Computed values

At the PBE level, an In-on-Al substitution in ordered Al₀.₂₅Ga₀.₇₅Sb (No. 215) (1 out of 4) shows a lattice constant a of 6.251 Å, a mean distance from the doped site to its 4 nearest neighbours of 2.830 Å and a change in volume per atom of 1.733 %.
At the PBEsol level, Hf₂TiCN₂ (No. 164) shows a lattice constant a of 3.154 Å and a lattice constant c of 7.650 Å.
At the EAM (force field) level, PtCuAl₄ (No. 97) shows a volume of 16.2 Å³ per atom.
According to HSE06@PBE, a (100)-oriented surface of Rb₂S₃ (No. 36) (3.8 Å thick film) has an electron affinity of 2.64 eV.
At the PBE level, a Pb-on-Sc substitution (site 2 of 2) in YSc₂InN₄ (No. 119) (1 out of 8) (remark: doubtful) shows a mean distance from the doped site to its 6 nearest neighbours of 2.443 Å.
According to r2SCAN, a B-on-C substitution (next to 2 Hf and 4 Ta) in Hf₃Ta₂C₅ (No. 71) (20% B doping) has a density of states within about 0.4 eV of the Fermi level of 0.200 states/eV per atom.
According to LDA, ZrSnSe₄ (No. 10) has a volume of 24.9 Å³ per atom.
At the HSE06@PBE level, the (100) surface of KAlF4 (I-4m2) (18.3 Å film) shows an electron affinity of 2.45 eV.
At the PBEsol level, Na₆I₅Cl (No. 12) shows a volume of 30.9 Å³ per atom.
According to r2SCAN, a sheet of CrSiTe3 (R-3) (1 layer) has an electron effective mass of 0.49 electron masses.
At the RPBE level, Zr2RuFeSe2 (R3m) (remark: doubtful: it includes the strain energy of another functional's geometry) shows a formation energy of -0.43 eV per atom.
According to optB88-vdW+U, neutral H at an interstitial site in ordered Ta₀.₅Nb₀.₅Co₃ (No. 187) (24-atom supercell) has a density of states within about 0.4 eV of the Fermi level of 0.811 states/eV per atom.
At the MACE-MPA-0 (machine-learned potential) level, BaSrNbTiO₆ (No. 129) shows a shear modulus (Hill average) of 88.74 GPa, a Young's modulus (Hill average) of 225.5 GPa, an elastic constant C11 of 282.4 GPa, an elastic constant C12 of 116.3 GPa, an elastic constant C13 of 96.96 GPa and an elastic constant C33 of 290.0 GPa.
At the PBE level, a (0001)-oriented surface of SrCd₂As₂ (No. 164) (22.0 Å thick film) shows an electron affinity of 4.06 eV.
According to revPBE, a (0001)-oriented surface of Ag (No. 166) (14.0 Å thick film) (remark: doubtful: it includes the strain energy of another functional's geometry) has a surface energy of 0.59 J/m². Measurements on Ag (Fm-3m) find a mean surface energy of 1.14 J/m² (crystal-vapour).
According to PBEsol+D3, Sb substituting for S in cinnabar (HgS) (P3221) (1 in 12) (remark: doubtful: it includes the strain energy of another functional's geometry) has a substitution energy of 1.59 eV.